Calculated properties

Calculations on an In atom (bonded to 6 O at 2.05 to 2.42 Å) in low-density non-crystalline InGaZnO4 (mass density 4.75 g/cm³) (defect-free, melt-quenched sample 6) with HSE06 on r2SCAN geometries (remark: such values missed their lab check, which had only other elements; a learned potential made the glass) yield a ¹¹⁵In nuclear quadrupole coupling constant (C_Q) of 381 MHz.